formula, method, remark, result
amorphous Ga0.06Ge0.18Se0.76, r²SCAN+D3, a learned potential made the glass, computed gap without tail states 1.65 eV
amorphous Ge19Sb7S61Se13, r2SCAN meta-GGA, a learned potential made the glass, low-frequency dielectric constant 7.67